Computed values

alpha-Al2O3 (R-3c), C on O's site next to Hf on Al's site, charge 0, spin 1/2, about C1 symmetry, nucleus: Al with 5 O at 1.83 to 2.09 Å and 1 C at 1.94 Å, 1.94 Å from the atom with the most spin
functional: r2SCAN on HSE06 geometries
remark: the isotropic part lacks core polarization
²⁷Al Fermi contact coupling A_iso: -29.6 MHz
²⁷Al dipolar hyperfine coupling b (A∥ = a_iso + 2b): 2.42 MHz

aluminum nitride (AlN), germanium at the aluminum position complexed with zinc at the aluminum position, charge +1, spin 1/2, about C1 symmetry, nucleus: Al with 4 N at 1.86 to 1.90 Å, 1.9 Å from the atom with the most spin
functional: HSE06 hybrid DFT
remark: the isotropic part lacks core polarization
²⁷Al Fermi contact coupling A_iso: -25.0 MHz
²⁷Al dipolar hyperfine coupling b (A∥ = a_iso + 2b): 1.18 MHz

monoclinic HfO2 (P21/c), Al on Hf's site next to W on Hf's site, charge -2, spin 3/2, about C1 symmetry, nucleus: Al with 6 O at 1.86 to 2.18 Å, part of the defect, 3.79 Å from the atom with the most spin
functional: DD-PBE0 on HSE06 geometries
remark: the isotropic part lacks core polarization
²⁷Al Fermi contact coupling A_iso: 6.22 MHz
²⁷Al dipolar hyperfine coupling b (A∥ = a_iso + 2b): 0.49 MHz